## SnCa2O4 (space group Imma, orthorhombic), La replacing Ca (La_Ca), 4e site at (0, 0.25, 0.61), most favorable growth conditions for the defect
r²SCAN with HSE06 band edges results
energy of formation for net charge +1 with the electron chemical potential at the VBM: -2.54 eV
energy of formation for net charge 0 with the electron chemical potential at the VBM: 1.14 eV
energy of formation for net charge -1 with the electron chemical potential at the VBM: 4.96 eV

## Pd3Rb2Se4 (space group Fddd, orthorhombic), H interstitial (H_i), under the most favorable growth conditions for the defect
r²SCAN+rVV10 with HSE06 band edges results
energy of formation for net charge +1 with the electron chemical potential at the VBM: 1.01 eV
energy of formation for net charge 0 with the electron chemical potential at the VBM: 1.91 eV
energy of formation for net charge -1 with the electron chemical potential at the VBM: 3.76 eV